Simulation summary

transfer of one oxygen atom from O3* to the surface, leaving O2*, on Rh(111) initially covered with 1.3 Cp rings/nm², supercell area of 1.57 nm²; RPBE//rev-vdW-DF2 (remark: no saddle, as the path falls straight to the products; a reactant or product has no intact minimum); E_max(proposed path) − E(separately adsorbed products): 2.20 eV; E_max(proposed path) − E(gas-phase reactant): -1.99 eV
elementary step N2O* → N2* + O* over Mo(110) in the presence of 1.7 adsorbed PhEt molecules per nm², 1.75 nm² cell, PhEt: ethylbenzene; r2SCAN+rVV10//rev-vdW-DF2 (remark: the same calculation in rev-vdW-DF2 missed its lab check on clean surfaces' barriers; the layer rearranges into a higher form than its reference, and a lower one may exist; the search may have missed a lower arrangement of the layer; no saddle was found on the path); E_max(proposed path) − E(separately adsorbed products): 3.56 eV; E_max(proposed path) − E(gas-phase reactant): -3.16 eV